Simulation summary

Ge7C [P-43m]; GFN1-xTB (tight binding); bulk modulus 84 GPa
Ba3Zn3AsPTeO14 [P3]; DFT-PBE; mean electron mass 0.46 m_e
AgAu [P4/mmm], (101) surface, film thickness 11.7 Å; PET-OMAD-S (machine-learned potential); surface energy 1.0 J/m2
PbSnO2 [P4/nmm], 2D sheet, number of layers: 1; DFT (LDA) (remark: doubtful); ionization energy 6.0 eV
Zr, (111) film, about 10 Å thick; DFT-PBEsol; calculated band gap 0.0 eV
Ni3Zn2Ga [P4/mmm], (110) surface, film thickness 5.9 Å; DFT-PBE; mean distance to the nearest neighbour 2.451 Å; distance between the film's outermost nuclei 4.547 Å; shortest distance between two atoms 2.373 Å
BiSb3Te6, neutral Sb vacancy (site 3 of 3) in a sheet, 20 atoms per supercell; DFT-PBEsol; height between the outermost atoms 7.693 Å; mean outward shift of the defect site's first shell of neighbours 0.080 Å; largest shift of a host atom 1.907 Å
HfZrCN [P4/mmm]; DFT-PBE; density of states within about 0.4 eV of the Fermi level 0.225 states/eV per atom
GeSc2Se2Te2 [Imm2], (100) surface, film thickness 8.3 Å; DFT-PBE; electron affinity 4.0 eV
SnCdTe2 [R-3m], (11-20) surface, film thickness 4.4 Å; PET-MAD-S 1.6 (machine-learned potential); surface energy 0.1 J/m2
InGaO3 [Cm]; DFT-PBE (remark: doubtful: it includes the strain energy of another functional's geometry); energy of formation -1.6 eV/atom
GaAlSb2 [P3m1], neutral Sb-on-Ga antisite (site 3 of 3), 36-atom cell; DFT-r2SCAN (remark: doubtful); net spin moment of the cell 0.222 μB; largest spin moment on one atom 0.021 μB
CdHgTe2 [P3m1]; PET-MAD-S 1.6 (machine-learned potential); volume 35 Å³/atom
ordered W0.5Mo0.5Se2 [P-6m2], Bi replacing Mo, site fraction 1/4; PBE+D3(BJ); lattice constant a 3.368 Å; lattice constant c 12.65 Å; mean distance from the doped site to its 6 nearest neighbours 2.760 Å; change in volume per atom 4.794 %
Co2Ni2CuPd3 [Pmm2]; SevenNet-l3i5 (machine-learned potential); energy of formation 0.0 eV/atom
2H-elemental silver, neutral vacancy, 36 atoms per supercell, pure elements as reference; SCC-DFTB (tight binding); defect formation energy 1.3 eV; vs experimental value: Ag (Fm-3m): vacancy formation energy 1.04 eV (quenched-in resistivity)
CuAu-I-type GaAs0.5Sb0.5, neutral Ga vacancy, 32 atoms per supercell; DFT-PBEsol; calculated gap between filled and empty levels 0.000 eV
iridium dioxide (IrO2) [P42/mnm], (110) surface, film thickness 9.5 Å; MACE-MPA-0 (machine-learned potential); surface energy 1.3 J/m2
LiGaSe2 [I-42d], (110) surface, 10.4 Å film; DFT (LDA) (remark: doubtful: it includes the strain energy of another functional's geometry); surface energy 0.5 J/m2
orthorhombic barium dichloride [Pnma], (010) surface, film thickness 9.4 Å; PET-OMAD-S (machine-learned potential); surface energy 0.3 J/m2
ordered Na0.5Li0.5TaO3 [R3]; DFT-PBE; highest zone-centre vibration of the computed cell 908.1 cm⁻¹
LaRu2Cd2B [P4/mmm], Ag replacing Ru, site fraction 1/8; DFT-r2SCAN; substitution energy 0.4 eV
KBe2BO3F2 [R32], Zn replacing B, site fraction 1/4; DFT-r2SCAN; net spin moment of the cell 1 μB; largest spin moment on one atom 0.296 μB
Ta3B4 [Immm], neutral Ta vacancy (7-fold site), 35-atom simulation cell, B-rich chemical potentials; DFT-PBEsol; defect formation energy 1.5 eV